Calculated properties

GdReOs (space group Cmcm, #63) by r2SCAN => net spin moment 2.31 μB per atom